Simulation summary

Calculations on B2BaIr2 (I4/mmm) with r²SCAN+rVV10 yield a shear modulus of 70 GPa and a Young's modulus of 173 GPa.
With r²SCAN+U, we obtain for La2O6W (P-3) a shear modulus of 54 GPa and a Young's modulus of 142 GPa.
Calculations on Ba24Co7NO40 (P-4m2) with r²SCAN+U yield a shear modulus of 34 GPa and a Young's modulus of 88 GPa.
Calculations on Al2O4V (Imma) with r²SCAN+U yield a shear modulus of 111 GPa and a Young's modulus of 285 GPa.
With r²SCAN+rVV10, we obtain for Bi23GdS6Se30 (Cm) a shear modulus of 16 GPa and a Young's modulus of 41 GPa.
With r²SCAN+rVV10, we obtain for Ag2S4SiSr (I222) a shear modulus of 21 GPa and a Young's modulus of 56 GPa.
With DFT (r2SCAN), we obtain for PaPd6Bi (P4/mmm) a shear modulus of 39 GPa and a Young's modulus of 108 GPa.
With DFT (r2SCAN), we obtain for C2Zr3 (Fddd) a shear modulus of 112 GPa and a Young's modulus of 273 GPa.
Calculations on AgAu5In2Pd10Sn2 (C2/m) with DFT (r2SCAN) yield a shear modulus of 48 GPa and a Young's modulus of 131 GPa.
With DFT (r2SCAN), we obtain for MgPb2Rh2 (P-3m1) a shear modulus of 35 GPa and a Young's modulus of 93 GPa.
Calculations on Al3Ge2LiNa6O12 (P2/m) with DFT (r2SCAN) yield a shear modulus of 93 GPa and a Young's modulus of 227 GPa.
Calculations on In2S2Se (Cc) with r²SCAN+rVV10 yield a shear modulus of 15 GPa and a Young's modulus of 37 GPa.
With DFT (r2SCAN), we obtain for Ba8Au9Bi9 (P63mc) a shear modulus of 20 GPa and a Young's modulus of 52 GPa.
With DFT (r2SCAN), we obtain for TaNi12CuZn2 (I4/mmm) a shear modulus of 91 GPa and a Young's modulus of 238 GPa.
Calculations on CGeMn3 (Pm-3m) with DFT (r2SCAN) yield a shear modulus of 62 GPa and a Young's modulus of 154 GPa.
Calculations on AlCoTa2W6 (Pmma) with DFT (r2SCAN) yield a shear modulus of 121 GPa and a Young's modulus of 314 GPa.
Calculations on AgO4W (P-1) with r²SCAN+U yield a shear modulus of 40 GPa and a Young's modulus of 106 GPa.
Calculations on LaPd5Sb (R-3) with DFT (r2SCAN) yield a shear modulus of 32 GPa and a Young's modulus of 90 GPa.
Calculations on Te31Zr16 (P3m1) with DFT (r2SCAN) yield a shear modulus of 14 GPa and a Young's modulus of 34 GPa.
With DFT (r2SCAN), we obtain for O6TeZn3 (Ia-3) a shear modulus of 59 GPa and a Young's modulus of 157 GPa.
Calculations on AcBi3K3RbS8 (R32) with r²SCAN+rVV10 yield a shear modulus of 23 GPa and a Young's modulus of 56 GPa.
With r²SCAN+rVV10, we obtain for MgAl4As4Te (Pmn21) a shear modulus of 34 GPa and a Young's modulus of 88 GPa.
Calculations on SbSe2 (Cmc21) with r²SCAN+rVV10 yield a shear modulus of 13 GPa and a Young's modulus of 33 GPa.
With r²SCAN+rVV10, we obtain for ordered Hg0.75Zn0.25F (P21/c) a shear modulus of 19 GPa and a Young's modulus of 52 GPa.